Calculated properties

| Compound | Case | Functional | Remark | Segregation energy from the film's middle (negative if favorable) [eV per N] |
|---|---|---|---|---|
| a free-standing (101) film of 6 cation layers cut from anatase (I41/amd) TiO2 | 2×1 cell, bare, doped with 2 N for O and 1 O vacancy per 39 Å² cell, dopants in the second cation layer | r2SCAN+rVV10 | this method missed its lab check | 0.004 |
| a free-standing (-111) film of 6 cation layers cut from monoclinic (P21/c) Hf0.5Zr0.5O2 | Hf and Zr in alternate planes, bare, doped with 1 N for O and 1 F for O per 44 Å² cell, dopants in the outermost cation layer | r2SCAN on r2SCAN+rVV10 geometries | the same calculation in r2SCAN+rVV10 missed its lab check | -0.692 |
| substrate-free HfO$_{2}$ film 6 cation layers thick, cut parallel to the (101) plane of the tetragonal P42/nmc crystal | indexed on a 3.6 × 3.6 × 5.2 Å cell, with 2 H2O taken up on each face, doped with 2 N for O and 1 O vacancy per 45 Å² cell, dopants in the second cation layer at the face with the lower vacuum level before doping | one-shot HSE06 on r2SCAN+rVV10 orbitals and geometries | the same calculation in r2SCAN+rVV10 missed its lab check; includes the doped film's leaving its phase | 0.051 |